Calculated properties

Calculations on rhombohedral TiTaCo$_8$Cu$_2$ [R3m, #160] with r²SCAN (remark: doubtful) yield a density of states within about 0.4 eV of the Fermi level of 0.913 states/eV per atom, a spin polarisation near the Fermi level of -53.37 % and a largest spin moment on one atom of 1.623 μB.
Calculations on tetragonal VTaO$_4$ [I4$_1$md, #109] with GGA-PBEsol yield a density of states within about 0.4 eV of the Fermi level of 0.353 states/eV per atom, a spin polarisation near the Fermi level of 92.46 % and a largest spin moment on one atom of 1.734 μB.
Calculations on rhombohedral Zr$_3$Ta$_5$C$_8$ [R$\bar{3}$m, #166] (+1.6% uniaxial strain along [0001]) with GGA-PBE yield a density of states within about 0.4 eV of the Fermi level of 0.282 states/eV per atom.
Calculations on NbTi3O8 [C2/m] (+2.4% biaxial strain in the (001) plane, other dimensions held) with LAK (remark: doubtful) yield a density of states within about 0.4 eV of the Fermi level of 0.372 states/eV per atom.
With AM05, we obtain for monoclinic FeTaO$_2$Se$_2$ [P2/m, #10] (+1.5% uniaxial strain along [001], other dimensions held) a density of states within about 0.4 eV of the Fermi level of 0.522 states/eV per atom and a largest spin moment on one atom of 3.151 μB.
With LAK, we obtain for Hf2Co12P7 [P-6] (no spin) (remark: doubtful) a density of states within about 0.4 eV of the Fermi level of 0.763 states/eV per atom.
Calculations on cubic copper peroxide (CuO$_2$) [Fd$\bar{3}$m, #227] (at 2 GPa) with GGA-PBE yield a density of states within about 0.4 eV of the Fermi level of 0.775 states/eV per atom, a spin polarisation near the Fermi level of 62.21 % and a largest spin moment on one atom of 0.327 μB.
With DFT-LDA, we obtain for W2TiRuO8 [Cm] a density of states within about 0.4 eV of the Fermi level of 0.314 states/eV per atom.
With DFT-LDA, we obtain for orthorhombic palladium disulfide (PdS$_2$) [Pbca, #61] (-1% uniaxial strain along [001]) (remark: doubtful) a density of states within about 0.4 eV of the Fermi level of 0.240 states/eV per atom.
With GGA-PBE, we obtain for monoclinic PdNiSi$_2$ [Pm, #6] a density of states within about 0.4 eV of the Fermi level of 0.311 states/eV per atom.
With WC, we obtain for rhombohedral sodium ferrite (NaFeO$_2$) [R$\bar{3}$m, #166] (spins ferromagnetic) (remark: doubtful) a density of states within about 0.4 eV of the Fermi level of 0.592 states/eV per atom and a spin polarisation near the Fermi level of -98.29 %.
With r²SCAN, we obtain for rhombohedral Ti$_6$NbN$_7$ [R$\bar{3}$m, #166] a density of states within about 0.4 eV of the Fermi level of 0.415 states/eV per atom.
With r²SCAN, we obtain for trigonal HfTiTaN$_3$ [P$\bar{3}$m1, #164] (-0.75% biaxial strain in the (0001) plane) a density of states within about 0.4 eV of the Fermi level of 0.358 states/eV per atom.
Calculations on orthorhombic Ti$_2$CdSi [Imma, #74] with r²SCAN yield a density of states within about 0.4 eV of the Fermi level of 0.765 states/eV per atom and an energy relative to the Pmmm order of 3.206 meV/atom.
With SCAN, we obtain for hexagonal Ni$_7$Si$_4$ [P$\bar{6}$m2, #187] (+1.5% biaxial strain in the (0001) plane) a density of states within about 0.4 eV of the Fermi level of 0.478 states/eV per atom.
Calculations on orthorhombic Ag$_{11}$CuSn$_4$ [Fmm2, #42] (-3% biaxial strain in the (010) plane) with GGA-PBE yield a density of states within about 0.4 eV of the Fermi level of 0.265 states/eV per atom and a mean in-plane stress, positive in tension of -3.031 GPa.
Calculations on orthorhombic WTaSi$_4$ [Pmma, #51] with GGA-PBE yield a density of states within about 0.4 eV of the Fermi level of 0.505 states/eV per atom.
With DFT-LDA, we obtain for monoclinic PbPt$_3$S$_4$Se$_4$ [P2/m, #10] a density of states within about 0.4 eV of the Fermi level of 0.270 states/eV per atom.
Calculations on trigonal CSi$_2$ [P3m1, #156] with GGA-PBE yield a density of states within about 0.4 eV of the Fermi level of 0.183 states/eV per atom.
Calculations on rhombohedral IrRu [R$\bar{3}$m, #166] (on the lattice of IrCo) with GGA-PBE yield a density of states within about 0.4 eV of the Fermi level of 0.845 states/eV per atom.
With GGA-PBEsol, we obtain for hexagonal HfPd$_6$Ge$_3$Si$_3$ [P$\bar{6}$m2, #187] a density of states within about 0.4 eV of the Fermi level of 0.465 states/eV per atom.
Calculations on rhombohedral Ta$_2$SSe$_3$ [R3m, #160] with PBE+D3(BJ) (remark: doubtful) yield a density of states within about 0.4 eV of the Fermi level of 0.619 states/eV per atom.
With GGA-PBE, we obtain for orthorhombic LaTi$_2$NbO$_7$ [Cmcm, #63] (on the lattice of LaY2NbO7) (remark: doubtful) a density of states within about 0.4 eV of the Fermi level of 0.505 states/eV per atom and a spin polarisation near the Fermi level of 67.60 %.
Calculations on MnFeCoPd [Pmm2] (on the lattice of MnFeCoNi) with vdW-DF2 yield a density of states within about 0.4 eV of the Fermi level of 1.046 states/eV per atom and a largest spin moment on one atom of 2.369 μB.
Calculations on Co4NiSi10 [Immm] (at 2 GPa) with r²SCAN yield a density of states within about 0.4 eV of the Fermi level of 0.268 states/eV per atom.
Calculations on rhombohedral As$_8$Te$_9$ [R$\bar{3}$m, #166] (-1% biaxial strain in the (0001) plane) with PBE+D4 yield a density of states within about 0.4 eV of the Fermi level of 0.183 states/eV per atom.
Calculations on Co8Ge5Si3 [R3] (at 6 GPa) with revPBE yield a density of states within about 0.4 eV of the Fermi level of 0.427 states/eV per atom.
With GGA-PBE, we obtain for cubic Co$_3$Te$_4$ [Fd$\bar{3}$m, #227] a density of states within about 0.4 eV of the Fermi level of 0.662 states/eV per atom.
With PBEsol+SOC, we obtain for ZrWSi4 [P2] a density of states within about 0.4 eV of the Fermi level of 0.277 states/eV per atom.
Calculations on monoclinic WVSn$_2$S$_8$ [C2/m, #12] (+0.75% uniaxial strain along [010]) with GGA-PBEsol yield a density of states within about 0.4 eV of the Fermi level of 0.470 states/eV per atom, an energy relative to the unstrained cell of 0.029 meV/atom and a uniaxial stress, positive in tension of 0.221 GPa.
With DFT-LDA, we obtain for TiTaSi4 [P21/m] a density of states within about 0.4 eV of the Fermi level of 0.402 states/eV per atom.
With rev-vdW-DF2, we obtain for CSi3 [Pm] a density of states within about 0.4 eV of the Fermi level of 0.139 states/eV per atom.